Q: What does r2SCAN+rVV10 give for the etch step (*O)3SiF + HF(g) + NH3(g) → (*O)2SiF2 + *OH + NH3(g) (HF breaking the Si-O back bond, with NH3 as the proton's relay) on amorphous SiO2 with 4.1 F per nm² (at the Si that starts bonded to F at 1.56, O at 1.61, O at 1.62 and O at 1.64 Å, whose 1.64 Å bond breaks, 1.45 nm² cell) (remark: not checked against measurements; one patch of a glass that a learned potential made; one site of one small amorphous model; the surface is metastable, as it has a lower form)?
A: The co-adsorption energy of both molecules before reaction (negative if bound) is -1.41 eV, the reaction energy (from the separated reactants to the separated products) is -1.23 eV, the reaction energy (from the separated reactants to the separated products, at the best site found) is -1.33 eV, the reaction energy (from the separated reactants to the adsorbed products, before desorption) is -2.07 eV and the desorption energy of the gaseous product is 0.84 eV.